1. PaErSr2S6 [P2_1/c]: r2SCAN+rVV10 formation enthalpy -2.26 eV per atom
2. Cr6MoV5 [Cmmm]: r²SCAN electronic density of states at the Fermi level N(EF) 0.85 per eV per atom
3. Zn2GdCeAs2O2 [P4mm]: r²SCAN volume 18.1 Å³/atom
4. LaNiAl3 [Pnma]: r²SCAN magnitude of CQ(Ni) 8.54 MHz, highest zero-field quadrupole resonance frequency of the Ni nuclei 4.28 MHz